compound  system  method  remark  result
the reaction CH3OH* → CH2OH* + H* on Ru(0001) precovered with 1.3 hfac per nm²  1.59 nm² cell, hfac: hexafluoroacetylacetonate  rev-vdW-DF2  this method missed its lab check on clean surfaces' barriers; any barrier to entering the layer is left out  transition-state level on the energy profile, with the gas-phase reactant as zero -0.44 eV
the reaction CH3CH2OH* → CH3CH2O* + H* on Mo(110) precovered with 3.6 PF3 per nm²  1.12 nm² cell  optB88-vdW//rev-vdW-DF2  the same calculation in rev-vdW-DF2 missed its lab check on clean surfaces' barriers; any barrier to entering the layer is left out  transition-state level on the energy profile, with the gas-phase reactant as zero -1.03 eV
reaction Ni(CH2CHCH2)(Cp)* → Ni(CH2CHCH2)* + (Cp)* on Ni/Si-terminated NiSi(111) precovered with 3.5 CH3 per nm²  cell cross-section 1.16 nm^2  optB88-vdW//rev-vdW-DF2  the same calculation in rev-vdW-DF2 missed its lab check on clean surfaces' barriers; the barrier may be far too high, as the path may not begin at the reactant's lowest pose; the layer rearranges into a higher form than its reference, and a lower one may exist  transition-state level on the energy profile, with the gas-phase reactant as zero -0.59 eV
the reaction Rh(EtCp)(cod)* → Rh(cyclo[C(CHCH3)CHCHCHCH])(cod)* + H* on Rh(211) precovered with 7.9 NH per nm²  1.78 nm² cell, cod: 1,5-cyclooctadiene  optB88-vdW//rev-vdW-DF2  the same calculation in rev-vdW-DF2 missed its lab check on clean surfaces' barriers; any barrier to entering the layer is left out  transition-state level on the energy profile, with the gas-phase reactant as zero -0.32 eV
reaction Si2Cl6* → 2 SiCl3* on Si-terminated tetragonal MoSi2(112) precovered with 3.2 PF3 per nm²  cell cross-section 1.24 nm^2  optB88-vdW//rev-vdW-DF2  the same calculation in rev-vdW-DF2 missed its lab check on clean surfaces' barriers; a lower path may have been missed; only an estimate, as no saddle converged  transition-state level on the energy profile, with the gas-phase reactant as zero -0.41 eV
reaction Ir(EtCp)(cod)* → Ir(cyclo[C(CHCH3)CHCHCHCH])(cod)* + H* on Ir(111) precovered with 3.7 CO per nm²  1.61 nm² cell, cod: 1,5-cyclooctadiene  r²SCAN+rVV10//rev-vdW-DF2  the same calculation in rev-vdW-DF2 missed its lab check on clean surfaces' barriers; any barrier to entering the layer is left out  transition-state level on the energy profile, with the gas-phase reactant as zero -1.21 eV
reaction NiCp(NO)* → Ni(cyclo[CCHCHCHCH])(NO)* + H* on Ni-terminated δ-Ni2Si(100) (axes b < a < c) precovered with 7.6 H per nm²  cell cross-section 1.05 nm^2  rev-vdW-DF2  this method missed its lab check on clean surfaces' barriers; the barrier may be too high, as the path starts above the reactants' lowest state; the layer rearranges into a higher form than its reference, and a lower one may exist  transition-state level on the energy profile, with the gas-phase reactant as zero -0.62 eV; ΔE_a,app (covered − clean), with gas-phase reference states 1.25 eV
the reaction Si2H6* → SiH3SiH2* + H* on Si-terminated TaSi2(10-12) precovered with 7.9 CH3 per nm²  1.53 nm² cell  rev-vdW-DF2  this method missed its lab check on clean surfaces' barriers; the layer has a lower arrangement that the search missed; the layer rearranges into a higher form than its reference, and a lower one may exist; the barrier may be too low, as DFT didn't follow the whole path; any barrier to entering the layer is left out  transition-state level on the energy profile, with the gas-phase reactant as zero -0.16 eV
surface reaction Si2H6_ad → SiH3SiH2_ad + H_ad on Si-terminated Mo3Si(110) in the presence of 17.0 coadsorbed O per nm²  cell cross-section 1.35 nm^2  r²SCAN+rVV10//rev-vdW-DF2  the same calculation in rev-vdW-DF2 missed its lab check on clean surfaces' barriers; the layer has a lower arrangement that the search missed; the barrier may be too high, as the path starts above the reactants' lowest state; the surface itself rearranges; counts from the reactant's rearranged layer; the top may be too high, as its layer is in a higher form than the reactant's; the search may have missed a lower arrangement of the layer; may include a further rebuilding of the surface  transition-state level on the energy profile, with the gas-phase reactant as zero 4.00 eV
Si2Cl6(ads) → SiCl2SiCl3(ads) + Cl(ads) on iPr-amd-precovered (1.3 nm⁻²) Co/Si-terminated CoSi(100)  1.56 nm² cell, iPr-amd: N,N'-diisopropylacetamidinate  RPBE//rev-vdW-DF2  -  transition-state level on the energy profile, with the gas-phase reactant as zero 1.45 eV